Simulation summary

compound, case, theory, remark, result
"initially bare Ge(100), with buckled dimers (p(2×2)), then modified (added HCl: 6.3 per nm²)", "recoil ejection of Cl from the surface, kick along the outward normal to the Cl atom, which has 1 Cl-Ge bond to the surface and is outermost, 1.28 nm² cell at 0 K", r2SCAN molecular dynamics, this method missed its lab check on differences between elements' cohesive energies, threshold recoil energy 4.78 eV; ratio of the threshold recoil energy to the frozen-atom removal energy 1.26
bare amorphous InGaZnO4 plus 6.0 HBr/nm², "recoil ejection of Br from the surface, kick along the outward normal to the Br atom, which has 1 Br-Zn bond to the surface and is outermost, 1.16 nm² cell at 0 K", r2SCAN molecular dynamics, not checked against measurements; a learned potential made the glass, threshold recoil energy 4.88 eV; ratio of the threshold recoil energy to the frozen-atom removal energy 1.22
"Si0.5Ge0.5(100) (2×1), H-capped on every dimer atom, with 6.5 nm⁻² of extra O added", "recoil ejection of SiH from the surface, kick along the outward normal to the group SiH as a whole, which has 3 Si-O bonds to the surface and whose Si lies 1.21 Å below the highest atom, 1.22 nm² cell at 0 K", r2SCAN molecular dynamics, not checked against measurements, threshold recoil energy (at which the Si leaves as SiHO) 18.9 eV
rearranged form of amorphous HfO2 with F, "recoil ejection of F from the surface, kick along the outward normal to the F atom, which has 2 F-Hf bonds to the surface and lies 1.66 Å below the highest atom, 1.19 nm² cell at 0 K", r2SCAN molecular dynamics, not checked against measurements; the fragment may still share charge with the slab where its flight was stopped; a learned potential made the glass, threshold recoil energy 9.86 eV; ratio of the threshold recoil energy to the frozen-atom removal energy 1.31
"initially bare Mo(100), then modified (added N: 10.1 per nm²)", "recoil ejection of N from the surface, kick along the outward normal to the N atom, which has 5 N-Mo bonds to the surface and is outermost, 0.79 nm² cell at 0 K", r2SCAN molecular dynamics, this method missed its lab check on differences between elements' cohesive energies, threshold recoil energy 7.77 eV; ratio of the threshold recoil energy to the frozen-atom removal energy 1.06
"rearranged form of bare β-Ga2O3(010), then modified (O replaced by 2 F: 0.7 per nm²)", "recoil ejection of GaF from the surface, kick along the outward normal to the group GaF as a whole with ligands that it shared with its neighbours, which has 3 Ga-O and 1 F-Ga bonds to the surface and whose Ga lies 0.53 Å below the highest atom, 1.37 nm² cell at 0 K", r2SCAN molecular dynamics, not checked against measurements; the threshold for a recoil of one of its atoms alone could be quite different, threshold recoil energy 15.8 eV; ratio of the threshold recoil energy to the frozen-atom removal energy 1.74
"initially bare β-Si3N4(10-10), then modified (added HF: 0.8 per nm²)", "recoil ejection of H from the surface, kick along the outward normal to the H atom, which has 1 H-N bond to the surface and lies 1.33 Å below the highest atom, 1.32 nm² cell at 0 K", r2SCAN molecular dynamics, not checked against measurements, threshold recoil energy 4.71 eV; ratio of the threshold recoil energy to the frozen-atom removal energy 1.11
"initially bare Al(110), then modified (added Br: 2.2 per nm²)", "recoil ejection of Br from the surface, kick along the outward normal to the Br atom, which has 1 Br-Al bond to the surface and is outermost, 0.90 nm² cell at 0 K", r2SCAN molecular dynamics, this method missed its lab check on differences between elements' cohesive energies, threshold recoil energy (at which the Br leaves as BrAl) 3.30 eV
α-cristobalite SiO2(101) with 4.9 × 10¹⁴ F atoms/cm², "recoil ejection of SiF from the surface, kick 25° from the outward normal at a random open azimuth to the group SiF as a whole, which has 3 Si-O bonds to the surface and whose Si lies 1.45 Å below the highest atom, 1.63 nm² cell at 0 K", r2SCAN molecular dynamics, not checked against measurements; the threshold for a recoil of one of its atoms alone could be quite different, threshold recoil energy 22.5 eV; ratio of the threshold recoil energy to the frozen-atom removal energy 1.40